Simulation summary

According to N12, potassium rubidium zinc selenide (KRbZnSe2) (Ima2, orthorhombic) has a formation energy of -0.93 eV per atom.

According to HSE, ordered ZnS0.5Se0.5 (P-4m2, tetragonal) (under biaxial strain of +2.4% in the (001) plane, other dimensions fixed) has a computed smallest direct gap of 2.605 eV.